Simulation summary

Task: estimate the r²SCAN+rVV10 on rev-vdW-DF2 geometries result for an ordered monolayer of the alkyne C6H10 (R-C≡CH → RCC* + ½ H2, R = butyl) on unmodified tungsten (110) (areal density 4.72 nm⁻², 1-molecule supercell) (remark: not checked against measurements).
Answer: monolayer formation energy per molecule from the uncoated substrate and the vapor (negative values favorable) -4.24 eV and work function Φ of the uncoated substrate 5.02 eV

Q: What does optB88-vdW on rev-vdW-DF2 geometries give for an ordered monolayer of the phosphonic acid C6H7O3P (R-PO(OH)2 → RPO3* + H2, R = phenyl) on unmodified copper (100) (areal density 3.94 nm⁻², 2-molecule supercell) (remark: not checked against measurements)?
A: The monolayer formation energy per molecule from the uncoated substrate and the vapor (negative values favorable) is -1.86 eV.

Task: estimate the r²SCAN+rVV10 on rev-vdW-DF2 geometries result for an ordered monolayer of the carboxylic acid C13H26O2 (R-COOH → RCOO* + ½ H2, R = dodecyl) on unmodified tantalum (110) (areal density 5.21 nm⁻², 2-molecule supercell) (remark: not checked against measurements; a carboxylate has bent over, and binds through its carbon too).
Answer: monolayer formation energy per molecule from the uncoated substrate and the vapor (negative values favorable) -3.81 eV

Q: What does rev-vdW-DF2 give for an ordered monolayer of the aminosilane C11H19NSi (O-H* + R-SiMe2(NMe2) → O-SiMe2R* + HNMe2, R = benzyl) on α-cristobalite SiO2(101) with 4.9 single silanols per nm² (2.45 molecules per nm², 2 per cell) (remark: not checked against measurements)?
A: The monolayer formation energy per molecule from the uncoated substrate and the vapor (negative values favorable) is -1.09 eV and the monolayer formation energy per unit area from the uncoated surface and the gas (negative if favourable) is -2.7 eV/nm².